VFeS₂F₂ [Pmm2] (at 8 GPa) was studied in rev-vdW-DF2 (remark: doubtful), where its density of states N(E) averaged over approximately EF ± 0.2 eV equals 0.470 states/eV per atom.

TaNbCN [R3m] was studied in LAK, where its density of states N(E) averaged over approximately EF ± 0.2 eV equals 0.275 states/eV per atom and its average Fermi velocity equals 7.979 10⁵ m/s.

MoAl [Cmme] was studied in LAK, where its density of states N(E) averaged over approximately EF ± 0.2 eV equals 0.607 states/eV per atom and its average Fermi velocity equals 4.909 10⁵ m/s.

Within r²SCAN, NbWGe2Si2 [Amm2] (on the lattice of VWGe2Si2) is found to have a density of states N(E) averaged over approximately EF ± 0.2 eV of 0.237 states/eV per atom.

Within PBEsol+SOC, ordered Ta₀.₅Nb₀.₅N [P6̄m2] is found to have a density of states N(E) averaged over approximately EF ± 0.2 eV of 0.192 states/eV per atom and an average Fermi velocity of 4.561 10⁵ m/s.

Within LAK, RuCoSi₄ [R3̄m] is found to have a density of states N(E) averaged over approximately EF ± 0.2 eV of 0.303 states/eV per atom.

ordered W₀.₅Mo₀.₅ [Cmmm] (-2% biaxial strain in the (010) plane) was studied in PW91, where its density of states N(E) averaged over approximately EF ± 0.2 eV equals 0.539 states/eV per atom and its average Fermi velocity equals 7.543 10⁵ m/s.

Within PBEsol, SrMg₂Al [P4/mmm] (on the lattice of SrMg2Tl) is found to have a density of states N(E) averaged over approximately EF ± 0.2 eV of 0.568 states/eV per atom and an average Fermi velocity of 6.361 10⁵ m/s.

Within LDA, GeSn₂C₃ [P3m1] is found to have a density of states N(E) averaged over approximately EF ± 0.2 eV of 0.254 states/eV per atom.

WZrS₃Se [P3m1] (+2.4% biaxial strain in the (0001) plane, other dimensions held) was studied in r²SCAN+D3(BJ) (remark: doubtful), where its density of states N(E) averaged over approximately EF ± 0.2 eV equals 0.213 states/eV per atom.

Within PBE, MgTaSc₂ [Pmm2] (at 8 GPa) (remark: doubtful: the average over energy may be far from the value at the Fermi level itself, and can even change the other way) is found to have a density of states N(E) averaged over approximately EF ± 0.2 eV of 1.173 states/eV per atom.

Within LDA, ordered Sn₀.₁Ge₀.₉ [Imm2] (+1.6% uniaxial strain along [001]) is found to have a density of states N(E) averaged over approximately EF ± 0.2 eV of 0.031 states/eV per atom, a strain energy Es of 1.608 meV/atom and an axial stress under uniaxial loading (tensile positive) of 1.355 GPa.

Within PBE, InBSb₂ [P4̄m2] (+2% biaxial strain in the (001) plane, other dimensions held) is found to have a density of states N(E) averaged over approximately EF ± 0.2 eV of 0.141 states/eV per atom, a strain energy Es of 7.428 meV/atom and a mean in-plane stress σ∥ (positive = tensile) of 2.141 GPa.

Within r²SCAN, cubic SrMoO3 [Pm-3m] is found to have a density of states N(E) averaged over approximately EF ± 0.2 eV of 0.372 states/eV per atom.

Within PBE, hexagonal ReB2 [P63/mmc] (at 2 GPa) is found to have a density of states N(E) averaged over approximately EF ± 0.2 eV of 0.213 states/eV per atom.

CuZnTi₂O₆ [R3] was studied in PBE+U (remark: doubtful), where its density of states N(E) averaged over approximately EF ± 0.2 eV equals 0.393 states/eV per atom and its maximum local spin moment equals 0.580 μ_B.

ordered Co₂Ge₀.₅Si₀.₅ [P6̄m2] was studied in AM05, where its density of states N(E) averaged over approximately EF ± 0.2 eV equals 1.068 states/eV per atom.

praseodymium(III) nitride [Fm3̄m] was studied in r²SCAN, where its density of states N(E) averaged over approximately EF ± 0.2 eV equals 3.240 states/eV per atom, its average Fermi velocity equals 0.500 10⁵ m/s, its degree of spin polarisation around EF equals 96.44 % and its maximum local spin moment equals 1.763 μ_B.

Within PBEsol, Mn₃FeP₄ [Pm] is found to have a density of states N(E) averaged over approximately EF ± 0.2 eV of 0.648 states/eV per atom, a degree of spin polarisation around EF of -50.17 % and a maximum local spin moment of 1.505 μ_B.

Within LDA, AuMg [P6₃/mmc] is found to have a density of states N(E) averaged over approximately EF ± 0.2 eV of 0.285 states/eV per atom and an average Fermi velocity of 10.24 10⁵ m/s.

Within rev-vdW-DF2, Cd2PtZn [P4/mmm] (-1.2% biaxial strain in the (001) plane) is found to have a density of states N(E) averaged over approximately EF ± 0.2 eV of 0.341 states/eV per atom and an average Fermi velocity of 9.734 10⁵ m/s.

RuIr [P6̄m2] (-0.5% biaxial strain in the (10-10) plane) was studied in PBEsol, where its density of states N(E) averaged over approximately EF ± 0.2 eV equals 0.846 states/eV per atom, its average Fermi velocity equals 5.690 10⁵ m/s, its strain energy Es equals 1.721 meV/atom and its mean in-plane stress σ∥ (positive = tensile) equals -3.984 GPa.

Within PBE, HfAlC2 [R-3m] (+2% biaxial strain in the (0001) plane, other dimensions held) is found to have a density of states N(E) averaged over approximately EF ± 0.2 eV of 0.531 states/eV per atom, an average Fermi velocity of 4.530 10⁵ m/s, a strain energy Es of 13.37 meV/atom and a mean in-plane stress σ∥ (positive = tensile) of 9.217 GPa.

Ca₂AgSn [Amm2] (+2.4% biaxial strain in the (100) plane) was studied in PBEsol (remark: doubtful: the k-mesh, or the interpolation on it, may be too coarse), where its density of states N(E) averaged over approximately EF ± 0.2 eV equals 0.577 states/eV per atom and its average Fermi velocity equals 4.148 10⁵ m/s.

PdTaNbSe₆ [Cm] (-0.75% biaxial strain in the (001) plane) was studied in LDA, where its density of states N(E) averaged over approximately EF ± 0.2 eV equals 0.179 states/eV per atom.

Within LDA, ordered W₀.₅Mo₀.₅Si₂ [C2/m] (+1.5% uniaxial strain along [001]) is found to have a density of states N(E) averaged over approximately EF ± 0.2 eV of 0.089 states/eV per atom.

Within PBEsol, W₂MoSi₆ [Fmmm] (remark: doubtful) is found to have a density of states N(E) averaged over approximately EF ± 0.2 eV of 0.080 states/eV per atom.

Within RPBE, CoZnTe₂ [P3̄m1] (+1.5% uniaxial strain along [11-20], other dimensions held) is found to have a density of states N(E) averaged over approximately EF ± 0.2 eV of 0.756 states/eV per atom, an average Fermi velocity of 3.927 10⁵ m/s, a strain energy Es of 1.856 meV/atom and an axial stress under uniaxial loading (tensile positive) of 1.881 GPa.

Hf₃Nb₂C₅ [R3̄m] (+2.4% biaxial strain in the (0001) plane) was studied in LDA, where its density of states N(E) averaged over approximately EF ± 0.2 eV equals 0.272 states/eV per atom, its strain energy Es equals 23.84 meV/atom and its mean in-plane stress σ∥ (positive = tensile) equals 13.44 GPa.

V2O5 [I4/mmm] (at 1.5 GPa) was studied in r²SCAN, where its density of states N(E) averaged over approximately EF ± 0.2 eV equals 0.257 states/eV per atom.

Ni2Cu3Al3 [P-6m2] was studied in LDA, where its density of states N(E) averaged over approximately EF ± 0.2 eV equals 0.482 states/eV per atom.

Cu3Au-type HfRh₃ (-2.4% biaxial strain in the (001) plane) was studied in LDA, where its density of states N(E) averaged over approximately EF ± 0.2 eV equals 0.910 states/eV per atom and its average Fermi velocity equals 4.301 10⁵ m/s.